DFT results

Compound & Symmetry & Case & Functional & Remark & Volume [Å³/atom] \\
\hline
B$_{2}$NAs & P$\bar{6}$m2 & - & r²SCAN+rVV10 & - & 13.5 \\
Na4MnTe2Cl2 & I4/mmm & - & GGA-PBE & not the ground state & 26.9 \\
SbAlP2 & R3m & - & PBE+D3 & - & 25.5 \\
TaW3Si8 & I4/mmm & +2% uniaxial strain along [001] & MACE-MPA-0 (machine-learned potential) & - & 13.8 \\